Simulation summary

compound & system & method & remark & energy of the transition state less that on the clean surface, both relative to the gas [eV] \\
\hline
the reaction Rh(EtCp)(cod)* → Rh(cod)* + (EtCp)* on Rh(211) precovered with 7.9 O per nm² & 1.78 nm² cell, cod: 1,5-cyclooctadiene & rev-vdW-DF2 & this method missed its lab check on clean surfaces' barriers; it binds differently on the clean surface & 2.31 \\
dissociation of adsorbed SiCl3 into SiCl2* and Cl* on the Ru/Si-terminated (110) surface of CsCl-type RuSi at an extra Si precoverage of 14.4 nm⁻² & A = 0.97 nm² & rev-vdW-DF2 & this method missed its lab check on clean surfaces' barriers; the clean surface's value is doubtful & 0.56 \\
reaction Ni(CH2CHCH2)(Cp)* → Ni(CH2CHCH)(Cp)* + H* on Ni-terminated δ-Ni2Si(100) (axes b < a < c) precovered with 4.8 I per nm² & A = 1.05 nm² & rev-vdW-DF2 & this method missed its lab check on clean surfaces' barriers; the barrier may be too high, as the path starts above the reactants' lowest state; the layer rearranges into a higher form than its reference, and a lower one may exist; it binds differently on the clean surface & 3.25 \\
reaction Ir(EtCp)(cod)* → Ir(cod)* + (EtCp)* on Ir(211) precovered with 7.7 CO per nm² & 1.82 nm² cell, cod: 1,5-cyclooctadiene & rev-vdW-DF2 & this method missed its lab check on clean surfaces' barriers; the clean surface was searched harder than the layer; DFT didn't follow the whole path; it binds differently on the clean surface & 2.95 \\
bond scission in AlCl3* forming AlCl2* + Cl* on Al-terminated θ-CuAl2(001) after preadsorption of 6.8 I atoms nm⁻² & A = 1.46 nm² & optB88-vdW//rev-vdW-DF2 & the same calculation in rev-vdW-DF2 missed its lab check on clean surfaces' barriers; the saddle has no imaginary mode on a rigid slab; the surface itself rearranges; the layer rearranges into a higher form than its reference, and a lower one may exist; it binds differently on the clean surface & 1.88 \\
the reaction CH3CH2I* → CH2CH2I* + H* on Ru(0001) precovered with 1.9 chd per nm² & 1.59 nm² cell, chd: 1,3-cyclohexadiene & r²SCAN+rVV10//rev-vdW-DF2 & the same calculation in rev-vdW-DF2 missed its lab check on clean surfaces' barriers; only an estimate, as no saddle converged; a reactant or product has no intact minimum; the clean surface's cell may differ in width; the clean surface's value is doubtful; further bonds break past the saddle & 1.16 \\
elementary step SiHCl3* → SiHCl2* + Cl* on the Cl-precovered (7.9 per nm²) Si-terminated TaSi2(10-12) surface & A = 1.53 nm² & r²SCAN+rVV10//rev-vdW-DF2 & the same calculation in rev-vdW-DF2 missed its lab check on clean surfaces' barriers; the layer has a lower arrangement that the search missed; the surface itself rearranges; counts from the reactant's rearranged layer; the top may be too high, as its layer is in a higher form than the reactant's; may include a further rebuilding of the surface; it binds differently on the clean surface & 1.81 \\
the reaction SiH3CH3* → CH3* + SiH3* on Co/Si-terminated CoSi(100) precovered with 0.6 iPr-dad per nm² & 1.56 nm² cell, iPr-dad: 1,4-diisopropyl-1,4-diazabutadiene & optB88-vdW//rev-vdW-DF2 & the same calculation in rev-vdW-DF2 missed its lab check on clean surfaces' barriers; the barrier may be too high, as the path starts above the reactants' lowest state; the clean surface was searched harder than the layer; the clean surface's value is doubtful; the clean surface's cell may differ in width & 0.18 \\
elementary step Si3H8* → SiH3SiH2SiH2* + H* on the Cl-precovered (6.3 per nm²) Si-terminated PtSi(011) surface, axes b < a < c & A = 1.58 nm² & optB88-vdW//rev-vdW-DF2 & the same calculation in rev-vdW-DF2 missed its lab check on clean surfaces' barriers; the surface itself rearranges; it binds differently on the clean surface & 0.62 \\
Cl transfer to the surface (SiHCl3* → SiHCl2* + Cl*) on the Si-terminated NbSi2(10-12) slab with a preadsorbed I layer of 5.2 atoms nm⁻² & A = 1.53 nm² & RPBE//rev-vdW-DF2 & the clean surface's value is doubtful; it binds differently on the clean surface & 2.03 \\
reaction AlH3(N(CH3)3)* → AlH3* + N(CH3)3* on Al-terminated RuAl(100) precovered with 2.5 (EtCp) per nm² & A = 1.61 nm² & rev-vdW-DF2 & this method missed its lab check on clean surfaces' barriers; the barrier may be too high, as the path starts above the reactants' lowest state; the layer rearranges into a higher form than its reference, and a lower one may exist; the search may have missed a lower arrangement of the layer; only an estimate, as no saddle converged; the clean surface's cell may differ in width & 0.49 \\
the reaction H2* → 2 H* on Al/Ir-terminated IrAl(110) precovered with 8.8 Cl per nm² & 1.02 nm² cell & RPBE//rev-vdW-DF2 & the barrier may be too low, as DFT didn't follow the whole path; the clean surface's value is doubtful; it binds differently on the clean surface & 1.81 \\